We ran HSE06 on a Mn_Ga center in indium gallium zinc oxide (R3m) (ordered model, neutral, 4 unpaired electrons) and found that its on-site force constant of Mn along the softest direction is 15.7 eV/Å², its middle eigenvalue of the on-site force-constant matrix of Mn is 15.7 eV/Å² and its maximum principal value of the onsite force-constant tensor Φii of the manganese atom is 24.5 eV/Å². When a Mn_Zn center in B4 zinc oxide (charge +1, 4 unpaired electrons) is calculated with HSE06 (remark: from a small supercell, whose images affect the defect strongly), the on-site force constant of Mn along the softest direction is 10.1 eV/Å², the middle eigenvalue of the on-site force-constant matrix of Mn is 16.4 eV/Å² and the maximum principal value of the onsite force-constant tensor Φii of the manganese atom is 17.7 eV/Å².